First-principles data

(001)-oriented NaYBi surface (space group I4/mmm, tetragonal), 8.3 Å thin film / DFT (PBEsol) / avg. NN distance r_NN: 3.299 Å / extent of the slab's atomic coordinates along the surface normal: 5.719 Å / shortest interatomic distance: 3.224 Å
(10-10)-oriented C14 ZrOs2 surface, 4.5 Å thin film / DFT (r2SCAN) / avg. NN distance r_NN: 2.629 Å / extent of the slab's atomic coordinates along the surface normal: 3.103 Å / shortest interatomic distance: 2.410 Å
(001)-oriented rock-salt LaS surface (space group Fm-3m, cubic), 17.4 Å thin film / DFT (PBEsol) / avg. NN distance r_NN: 2.846 Å / extent of the slab's atomic coordinates along the surface normal: 14.72 Å / shortest interatomic distance: 2.755 Å
(11-20)-oriented ordered MgS0.5Se0.5 surface (space group R-3m, rhombohedral), 7.5 Å thin film / DFT (PBEsol) / avg. NN distance r_NN: 2.498 Å / extent of the slab's atomic coordinates along the surface normal: 6.152 Å / shortest interatomic distance: 2.430 Å
(11-20)-oriented ordered MgS0.8Te0.2 surface (space group R-3m, rhombohedral), 5.7 Å thin film / DFT (PBEsol) / avg. NN distance r_NN: 2.561 Å / extent of the slab's atomic coordinates along the surface normal: 4.408 Å / shortest interatomic distance: 2.485 Å
(010)-oriented ordered In0.5Ga0.5AlS3 surface (space group Cm, monoclinic), 7.4 Å thin film / DFT (PBEsol) / avg. NN distance r_NN: 2.253 Å / extent of the slab's atomic coordinates along the surface normal: 6.361 Å / shortest interatomic distance: 2.157 Å
(100)-oriented Ru2IrCo surface (space group I4/mmm, tetragonal), 7.4 Å thin film / DFT (PBE) / avg. NN distance r_NN: 2.521 Å / extent of the slab's atomic coordinates along the surface normal: 5.497 Å / shortest interatomic distance: 2.492 Å
(010)-oriented wolframite-type InVO4 surface (space group P2/c, monoclinic), 5.7 Å thin film / DFT (PBE) / avg. NN distance r_NN: 1.800 Å / extent of the slab's atomic coordinates along the surface normal: 4.718 Å / shortest interatomic distance: 1.712 Å
HfTiN (space group Cmmm), (100) surface, 3.5 Å film / DFT (PBEsol) / avg. NN distance r_NN: 2.093 Å / extent of the slab's atomic coordinates along the surface normal: 2.552 Å / shortest interatomic distance: 2.016 Å
(100)-oriented ordered PtGe0.5Si0.5 surface (space group Pmma, orthorhombic), 7.5 Å thin film / DFT (PBE) / avg. NN distance r_NN: 2.473 Å / extent of the slab's atomic coordinates along the surface normal: 5.283 Å / shortest interatomic distance: 2.466 Å
(11-20)-oriented TaNbN surface (space group P3m1, trigonal), 7.8 Å thin film / DFT (PBEsol) / avg. NN distance r_NN: 2.084 Å / extent of the slab's atomic coordinates along the surface normal: 6.182 Å / shortest interatomic distance: 2.010 Å
ordered BiSbSe0.5S1.5Te (space group Pm, monoclinic), freestanding sheet, 1L / PBE+D3(BJ) / avg. NN distance r_NN: 2.786 Å / thickness t measured between outermost atomic centres: 7.168 Å / cell parameter a: 4.081 Å / unit-cell edge length b: 7.074 Å